{"formula": "cleavage of the Y–O bond of Y(OH)2(H2O)–OSi(OH)3, a molecular model of yttrium silicate, by HF together with H3O⁺ in water", "case": "3 additional H2O treated explicitly, pre-associated etchant at 1 mol dm⁻³, initial addition of the new group to the metal as an alternative to the lowest route found", "xc": "PBE0-D3(BJ)/SMD//B3LYP-D4", "remark": "this method missed its lab check; the metal has fewer neighbors than in many solids, so may react far more easily than its film; the metal may hold too few waters; ωB97M-V's barriers on metals are below measured ones; forms with a further bridge, which can be much lower, were left out", "ΔG‡(25 °C, largest rise from reactants or any earlier minimum) [kJ mol⁻¹]": 42.8}
{"formula": "4H-SiC", "sg": "P63mc", "case": "P on Si's site next to a vacancy of C, 4H polytype, charge 0, spin 1/2, on the quasi-cubic site of C and the quasi-cubic site of Si, about Cs symmetry, nucleus: Si with 3 C at 1.89 to 1.98 Å, 3.01 Å from the atom with the most spin, mean of 2 alike", "xc": "r²SCAN on HSE06 geometries", "integrated spin magnetization in the atom's Voronoi volume [electrons]": 0.091}